rutile NiF2 (P42/mnm), Sb substituting for Ni, 1 in 8 by DFT (PBEsol) (remark: doubtful: the moment doesn't fit the electron count, so bands are partly filled on this k-mesh) -> net spin moment of the cell 1.684 μB, largest spin moment on one atom 1.549 μB
CuC2NH2Br, Br-site Te in a sheet, 16.7% Te by DFT (PBEsol) -> net spin moment of the cell 1 μB, largest spin moment on one atom 0.193 μB
Ba1 Co3 Ni1 O8 (R-3m), Ni-site Rh, 1 in 4 by hybrid DFT (HSE06) -> net spin moment of the cell 5 μB, largest spin moment on one atom 0.604 μB
lithium potassium sulfate (P63), O-site Cl (2-fold site), 1 in 24 by mBEEF -> net spin moment of the cell 1 μB, largest spin moment on one atom 0.277 μB
V2FeIr9 (P4/mmm), neutral Ir vacancy (site 2 of 4), 48-atom cell by DFT (r2SCAN) (remark: not the ground state; doubtful) -> net spin moment of the cell 15.51 μB
Sr3SiO5 (P4/ncc), Sb substituting for Si, 1 in 4 by r²SCAN+rVV10 -> net spin moment of the cell 1 μB, largest spin moment on one atom 0.245 μB
B2 PdIn, Pd-site Mn, 1 in 16 by MS-B86bl (remark: doubtful) -> net spin moment of the cell 3.329 μB
stannite copper cobalt germanium sulfide, Ge-site Al, 1 in 4 by DFT (r2SCAN) (remark: not the ground state; doubtful: the moment doesn't fit the electron count, so bands are partly filled on this k-mesh) -> net spin moment of the cell 11.89 μB, largest spin moment on one atom 2.333 μB
Cd1 Cl6 Mn1 Na2 (R3), neutral missing Na atom (site 1 of 2), 30-atom cell by DFT (PBEsol) -> net spin moment of the cell 14 μB, largest spin moment on one atom 4.344 μB
L12 Pt3Sn, Sn-site Ru, 1 in 8 by HISS (remark: doubtful) -> net spin moment of the cell 6.654 μB
cinnabar-type cadmium telluride, Cd-site Mn, 1 in 12 by DFT (PBEsol) -> net spin moment of the cell 5 μB, largest spin moment on one atom 4.283 μB
Cl6 Li2 Rb1 Y1 (R-3), neutral missing Cl atom, 40-atom cell by DFT (PBEsol) -> net spin moment of the cell 1 μB, largest spin moment on one atom 0.135 μB